Computed values

Task: estimate the r2SCAN meta-GGA result for N on O's site with added H near the interface of amorphous HfO2 on amorphous InGaZn4O7 (6.7 Å into the amorphous InGaZn4O7 from interface 1) (remark: one site in one model; one charge is only metastable; the glass itself may hold the carrier; the passivant doesn't stay bonded at the defect; the same calculation in HSE06 missed its lab check).
Answer: E<sub>t</sub> − E<sub>v</sub> (+1/0), a-InGaZn<sub>4</sub>O<sub>7</sub> -0.03 eV

Task: estimate the HSE06 hybrid DFT result for a-Al<sub>2</sub>O<sub>3</sub>/a-InGaZn<sub>4</sub>O<sub>7</sub> interface with a nearby oxygen vacancy (layer: amorphous Al<sub>2</sub>O<sub>3</sub>, distance from interface 2: 5.1 Å, bonded atoms: 3 Al) (remark: one site in one model; one charge is only metastable; this method missed its lab check).
Answer: E<sub>t</sub> − E<sub>v</sub> (+1/0), a-InGaZn<sub>4</sub>O<sub>7</sub> 3.45 eV, E<sub>c</sub> − E(+1/0), amorphous InGaZn<sub>4</sub>O<sub>7</sub> -0.98 eV, E<sub>t</sub> − E<sub>v</sub> (+1/0), a-Al<sub>2</sub>O<sub>3</sub> 3.27 eV and E<sub>c</sub> − E(+1/0), amorphous Al<sub>2</sub>O<sub>3</sub> 2.17 eV